DFT results

According to WC, the (10-10) surface of Y3Rh2PdIn3 in P-62m (6.5 Å film) has a density of electronic states g(E) within roughly 0.2 eV on either side of the Fermi level of 0.680 states/eV per atom.

At the r2SCAN meta-GGA level, Ni$_{\mathrm{Cu}}$ in 2H-YCuO$_2$ in P6$_3$/mmc, No. 194 (1-in-8 replacement) shows a calculated widest band gap in the vicinity of the Fermi level of 1.788 eV and a calculated gap between the highest occupied and lowest unoccupied levels of 0.000 eV. In the lab, undoped YCuO2 (phase not stated) shows an optical gap of 3.5 eV.